DFT results

## CoF6Hf (space group C2/m, no. 12)
r2SCAN+U+rVV10 results
hole density of states mass: 27 m_e
effective density of valence states at 300 K: 3.5e+21 per cm³
distance to the next valence band of its spin: 0.06 eV

## C8H8Cl2N4Zn (space group Ccce, no. 68)
r2SCAN+rVV10 results
hole density of states mass: 3.5 m_e
effective density of valence states at 300 K: 1.6e+20 per cm³
distance to the next valence band: 0.04 eV

## C5H8NO4Tl (space group P21, no. 4)
r2SCAN+rVV10 results
hole density of states mass: 5.6 m_e
effective density of valence states at 300 K: 3.4e+20 per cm³
distance to the next valence band: 0.00 eV

## TaMoS4 (space group Pm)
r2SCAN+rVV10 results
hole density of states mass: 4.5 m_e
effective density of valence states at 300 K: 2.4e+20 per cm³
distance to the next valence band of its spin: 0.23 eV

## ClInO3Se (space group Pbca, no. 61)
r2SCAN+rVV10 results
hole density of states mass: 8.8 m_e
effective density of valence states at 300 K: 6.6e+20 per cm³
distance to the next valence band: 0.00 eV

## NaH2SI (space group Pmma)
r2SCAN+rVV10 results
hole density of states mass: 3.7 m_e
effective density of valence states at 300 K: 1.8e+20 per cm³
distance to the next valence band: 0.00 eV

## I4SnSr (space group C2/m, no. 12)
r2SCAN+rVV10 results
hole density of states mass: 2.4 m_e
effective density of valence states at 300 K: 9.2e+19 per cm³
distance to the next valence band: 0.85 eV